SiGe7 (P-43m, no. 215) by r2SCAN -> volume 23 Å³/atom
Cs2TiBrICl4 (I4mm, no. 107), (100) surface plane, 7.4 Å film by LDA -> mean distance to the nearest neighbour 2.628 Å, distance between the film's outermost nuclei 6.829 Å, shortest distance between two atoms 2.270 Å
FeCo2Ni2 (I4/mmm, no. 139) by PBE -> lattice constant a 2.482 Å, lattice constant c 17.97 Å, density 8.737 g/cm³, mean distance to the nearest neighbour 2.471 Å, shortest distance between two atoms 2.469 Å
CuAu-ordered InGaP2 (P-4m2) by PBEsol (remark: doubtful) -> mean electronic relative permittivity 11.34, long-wavelength refractive index (mean over directions) 3.367
nickel monosilicide, thin (001)-oriented layer, about 14 Å thick, with Pt for the outermost Ni by r2SCAN -> density of states within about 0.2 eV of the Fermi level 0.305 states/eV per atom
lanthanum trialuminide, thin (0001)-oriented layer, about 9 Å thick, with In for the outermost Al by PBE -> calculated band gap 0.0 eV
AlB2-type manganese diboride (P6/mmm, no. 191), titanium incorporated on the manganese sublattice (TiMn), 1 in 8 by PBE -> substitution energy -1.6 eV
InGaTe2 (Pm) by PET-OMAD-S+D3(BJ) (machine-learned potential) -> volume 30 Å³/atom
GaAlTe2 (P3m1, no. 156), free-standing 2D crystal, 2 layers by r2SCAN+D3(BJ) -> mean distance to the nearest neighbour 2.571 Å, height between the outermost atoms 13.61 Å, mean spacing of the layers 8.609 Å
TiCrN2 (P4/mmm), (110) surface, 4.2 Å film by r2SCAN -> density of states within about 0.2 eV of the Fermi level 0.377 states/eV per atom, spin polarisation near the Fermi level -1.45 %, largest spin moment on one atom 2.850 μB
cubic aluminum arsenide by PET-OMat-S (machine-learned potential) -> formation energy -0.5 eV/atom [measured: formation enthalpy = -27.8 kcal/mol (298 K)]
Heusler compound CrRu2Si by PBEsol (remark: not the ground state) -> volume 13 Å³/atom
HfZrN2 (P4/mmm, no. 123) by r2SCAN -> density of states within about 0.4 eV of the Fermi level 0.305 states/eV per atom, shear modulus (Hill average) 165.9 GPa, Young's modulus (Hill average) 414.9 GPa, energy of mixing from ZrN and HfN in the Fm-3m structure 4.533 meV/atom, Poisson's ratio (Hill average) 0.250, longitudinal speed of sound in a polycrystal 6.888 km/s
HfSSe (P2/m, no. 10) by PET-OMAD-S+D3(BJ) (machine-learned potential) -> volume 21 Å³/atom
AuAg4In3 (P-6m2, no. 187), cadmium incorporated on the indium sublattice (CdIn) (next to 12 In), 1 in 12 by PBEsol -> substitution energy 0.0 eV
MgZnO2 (R3m, no. 160), (11-20) surface plane, 4.9 Å film by PBE -> ionization potential 5.5 eV
PtNiCuAl2 (P3m1, no. 156), (11-20) surface plane, 4.1 Å film by PBE -> density of states within about 0.2 eV of the Fermi level 0.495 states/eV per atom
NbW3S5Se3 (Cm), neutral W vacancy (next to 5 S and 1 Se), 24-atom cell, from the pure elements by PET-MAD-S 1.6 (machine-learned potential) (remark: doubtful: it includes the strain energy of another functional's geometry) -> formation energy 5.3 eV
tetragonal perovskite LiLaTi2O6 by PBEsol -> lattice constant a 3.834 Å, lattice constant c 7.784 Å, density 4.899 g/cm³, mean distance to the nearest neighbour 2.069 Å, mean distance from Li to its 12 nearest neighbours 2.787 Å
InAg3O2 (Pmma) by PBE -> formation energy -0.2 eV/atom
TaTiS2Se2 (C2/m, no. 12), free-standing 2D crystal, 2 layers by r2SCAN -> density of states within about 0.2 eV of the Fermi level 0.407 states/eV per atom
In2Ga3AlAs3P3 (P1, no. 1) by HSE06@PBE -> calculated band gap 1.4 eV
Ni5Cu (Cm, no. 8) by EAM (force field) -> elastic Debye temperature 425.3 K
BaFeO3 (Pm-3m, no. 221) by LDA -> elastic constant C44 132.9 GPa, largest spin moment on one atom 2.484 μB, Poisson's ratio (Hill average) 0.245, longitudinal speed of sound in a polycrystal 6.826 km/s, transverse speed of sound in a polycrystal 3.965 km/s, elastic Debye temperature 583.5 K
HfSi5C4Ge2 (Pmm2, no. 25), nitrogen incorporated on the carbon sublattice (NC) (site 1 of 4), 12.5% N by PBE (remark: doubtful: the cells may differ in a second way, such as a distortion that only some of them made, so their differences needn't come from the stated change) -> lattice constant a 3.408 Å, lattice constant b 3.320 Å, lattice constant c 15.21 Å, mean distance from the doped site to its 4 nearest neighbours 1.972 Å, change in volume per atom -0.699 %
InAl3O6 (R3, no. 146) by revPBE (remark: doubtful: it includes the strain energy of another functional's geometry) -> formation energy -2.4 eV/atom
Mo2GaC MAX phase (P63/mmc), neutral Ga vacancy, 32-atom cell, from the pure elements by PBEsol -> formation energy 2.2 eV
TaSiAs (P4/nmm, no. 129), under +1% of biaxial strain in the (001) plane by r2SCAN -> density of states within about 0.4 eV of the Fermi level 0.228 states/eV per atom
4H-silicon carbide, boron incorporated on the carbon sublattice (BC) (site 2 of 2), 1 in 16 by r2SCAN -> lattice constant a 3.086 Å, lattice constant c 10.16 Å, mean distance from the doped site to its 4 nearest neighbours 1.944 Å, change in volume per atom 1.422 %
Na2AgAl3O6 (C2/m, no. 12) by PBE+D3(BJ) -> calculated widest gap near the Fermi level 2.244 eV, calculated gap between filled and empty levels 2.244 eV
Sn2Pt2Se7S, free-standing 2D crystal by SevenNet-l3i5 (machine-learned potential) -> formation energy -0.4 eV/atom
Sr4Bi2O (I4/mmm), (100) surface, 10.1 Å film by PBE -> electron affinity 2.6 eV